DFT results

formula; space group; theory; result
MnGaCr2Te6; R3; r2SCAN+rVV10; "absolute value of the spin moment μS at the Mn site (SOC included) 4.03 Bohr magnetons; absolute value of the spin moment μS at the Cr site (SOC included) 3.26 Bohr magnetons; absolute value of the spin moment μS at the Te site (SOC included) 0.15 Bohr magnetons; total spin moment (SOC included) 10.08 μB per formula unit"
Cu3WO6; Pa-3; r2SCAN; absolute value of the spin moment μS at the Cu site (SOC included) 0.61 Bohr magnetons
trigonal TlGdW2O8; P-3m1, no. 164; r2SCAN; "absolute value of the spin moment μS at the Gd site (SOC included) 6.83 Bohr magnetons; total spin moment (SOC included) 6.97 μB per formula unit"
orthorhombic VPdPt; Cmcm, no. 63; r2SCAN; absolute value of the spin moment μS at the V site (SOC included) 1.34 Bohr magnetons
triclinic Co2MnPaO6; P1, no. 1; r2SCAN+U; "absolute value of the spin moment μS at the Co site (SOC included) 2.53 Bohr magnetons; absolute value of the spin moment μS at the Mn site (SOC included) 3.37 Bohr magnetons; total spin moment (SOC included) 4.00 μB per formula unit"
CsNiThSe3; P-1; r2SCAN+rVV10; absolute value of the spin moment μS at the Ni site (SOC included) 0.90 Bohr magnetons
monoclinic Rb2Cu4Cm4S9; C2/m, no. 12; r2SCAN; abs(ms) on Cm (SOC) 6.45 Bohr magnetons
triclinic Yb2VF8; P-1, no. 2; r2SCAN+U; "absolute value of the spin moment μS at the Yb site (SOC included) 0.44 Bohr magnetons; absolute value of the spin moment μS at the V site (SOC included) 1.59 Bohr magnetons"
orthorhombic Bi2NiRuO8; Cmmm, no. 65; r2SCAN+U; "absolute value of the spin moment μS at the Ni site (SOC included) 1.65 Bohr magnetons; absolute value of the spin moment μS at the Ru site (SOC included) 1.19 Bohr magnetons"
orthorhombic Eu3IrO7; Cmcm, no. 63; r2SCAN; "absolute value of the spin moment μS at the Eu site (SOC included) 5.98 Bohr magnetons; absolute value of the spin moment μS at the Ir site (SOC included) 0.82 Bohr magnetons; absolute value of the spin moment μS at the O site (SOC included) 0.18 Bohr magnetons; total spin moment (SOC included) 16.10 μB per formula unit"
UHIBr; R3m; r2SCAN+rVV10; absolute value of the spin moment μS at the U site (SOC included) 2.21 Bohr magnetons
HfZrCo2; P4/mmm; r2SCAN; "absolute value of the spin moment μS at the Hf site (SOC included) 0.19 Bohr magnetons; absolute value of the spin moment μS at the Zr site (SOC included) 0.20 Bohr magnetons; absolute value of the spin moment μS at the Co site (SOC included) 1.46 Bohr magnetons; total spin moment (SOC included) 1.96 μB per formula unit"
monoclinic ZnNiTe3O8; C2, no. 5; r2SCAN+U; absolute value of the spin moment μS at the Ni site (SOC included) 1.70 Bohr magnetons
orthorhombic K2AcRhO5; Immm, no. 71; r2SCAN; absolute value of the spin moment μS at the Rh site (SOC included) 0.88 Bohr magnetons
Ca2CuWO6; P21/c; r2SCAN+U; absolute value of the spin moment μS at the Cu site (SOC included) 0.73 Bohr magnetons
monoclinic Cs2ScPu3O12; C2/m, no. 12; r2SCAN+U; absolute value of the spin moment μS at the O site (SOC included) 0.09 Bohr magnetons
cubic Rb4CdNp3O12; Im-3m, no. 229; r2SCAN; absolute value of the spin moment μS at the Np site (SOC included) 0.90 Bohr magnetons
cubic CaNpF6; Fm-3m, no. 225; r2SCAN+U; "absolute value of the spin moment μS at the Np site (SOC included) 2.46 Bohr magnetons; total spin moment (SOC included) 2.88 μB per formula unit"
monoclinic Fe4Ni5Pt2; C2/m, no. 12; r2SCAN; "absolute value of the spin moment μS at the Pt site (SOC included) 0.33 Bohr magnetons; total spin moment (SOC included) 16.19 μB per formula unit"
MgFe2I8; C2/m; r2SCAN+U+rVV10; absolute value of the spin moment μS at the Fe site (SOC included) 3.78 Bohr magnetons
olivine-type Mn2SnSe4; -; r2SCAN+rVV10; absolute value of the spin moment μS at the Mn site (SOC included) 4.36 Bohr magnetons
tetragonal La2CoIr3Si4; P-4m2, no. 115; r2SCAN; absolute value of the spin moment μS at the Co site (SOC included) 1.02 Bohr magnetons
monoclinic Y4Sn2Ge; C2/m, no. 12; r2SCAN; "absolute value of the spin moment μS at the Y site (SOC included) 0.15 Bohr magnetons; total spin moment (SOC included) 1.73 μB per formula unit"
rhombohedral Tl2CdMnBr6; R-3, no. 148; r2SCAN+U+rVV10; absolute value of the spin moment μS at the Mn site (SOC included) 4.53 Bohr magnetons
orthorhombic Ce4CmO9; Imm2, no. 44; r2SCAN+U; "abs(ms) on Cm (SOC) 6.08 Bohr magnetons; total spin moment (SOC included) 7.76 μB per formula unit"
hexagonal Ba3ZrOs2O9; P6_3/mmc, no. 194; r2SCAN; absolute value of the spin moment μS at the Os site (SOC included) 0.56 Bohr magnetons
C1b MnCoSb; -; r2SCAN; "absolute value of the spin moment μS at the Mn site (SOC included) 3.68 Bohr magnetons; absolute value of the spin moment μS at the Co site (SOC included) 0.52 Bohr magnetons; total spin moment (SOC included) 3.12 μB per formula unit"
monoclinic Mg2CrI6; C2/m, no. 12; r2SCAN+U+rVV10; absolute value of the spin moment μS at the Cr site (SOC included) 3.76 Bohr magnetons
monoclinic TlPbNpBr6; Cc, no. 9; r2SCAN+rVV10; absolute value of the spin moment μS at the Np site (SOC included) 3.63 Bohr magnetons
Na3PaPu2N6; C2/m; r2SCAN; absolute value of the spin moment μS at the Pu site (SOC included) 2.90 Bohr magnetons
LaHfFe10; Pmmm; r2SCAN; "absolute value of the spin moment μS at the La site (SOC included) 0.30 Bohr magnetons; absolute value of the spin moment μS at the Hf site (SOC included) 0.53 Bohr magnetons; total spin moment (SOC included) 23.76 μB per formula unit"
tetragonal PaRu2Au; P4/mmm, no. 123; r2SCAN; "absolute value of the spin moment μS at the Ru site (SOC included) 0.28 Bohr magnetons; total spin moment (SOC included) 0.48 μB per formula unit"